Simulation summary

formula  symmetry  system  method  theoretical electronic band gap [eV]  lab value
cubic lithium bismuthide  -  under uniaxial strain of -2.25% in the [111] direction  revPBE  0.3  unstrained Li3Bi (Fm-3m): band gap 0.7 eV (thermal gap)
ordered GeS<sub>0.25</sub>Se<sub>0.5</sub>Te<sub>0.25</sub>  #6  under uniaxial strain of -0.75% in the [010] direction  rev-vdW-DF2  0.5  -
hcp ruthenium  -  (0001) in-plane biaxial strain of +1%, no out-of-plane cell relaxation  PBE  0.0  unstrained Ru (hexagonal, P63/mmc): band gap 0 eV (a metal, no gap)
Zn<sub>6</sub>SSe<sub>5</sub>  #146  -  optB88-vdW  1.3  -
rhombohedral potassium niobate  #160  pressurized to 6 GPa  LDA  1.9  -
In3Cu5O4  Pm  at 4 GPa  PBEsol  0.0  -
orthorhombic dicalcium germanide  -  -1% equibiaxial strain in (001)  HSE06@PBE  0.8  -
8H-silicon carbide  -  P63mc starting geometry (form 1)  HSEsol  2.6  band gap 2.86 eV (8H, indirect, exciton gap)
MoTi<sub>3</sub>N<sub>4</sub>  #65  -  PBE  0.0  -
bcc cesium  -  +3% equibiaxial strain in (111)  PBE+SOC  0.0  unstrained Cs (bcc, Im-3m): band gap 0 eV (a metal, no gap)
Mo<sub>5</sub>W<sub>2</sub>N<sub>7</sub>  #187  +3% equibiaxial strain in (0001)  PBEsol  0.0  -
ordered Hf<sub>0.5</sub>Zr<sub>0.5</sub>Sn<sub>0.5</sub>Si<sub>0.5</sub>O<sub>4</sub>  #47  -  HSE06  3.4  -
omega-titanium  -  -  LAK  0.0  Ti (hexagonal): band gap 0 eV (a metal, no gap)
rocksalt scandium nitride  -  +3% strain along the [001] axis, no transverse cell relaxation  PBE  0.0  unstrained ScN (Fm-3m): band gap 0.9 eV
BiCsO<sub>2</sub>  #166  -  mBJ  1.6  -
t-hafnia  -  +2% equibiaxial strain in (110)  WC  4.5  unstrained HfO2 (phase not stated): band gap 5.5 eV (approximate)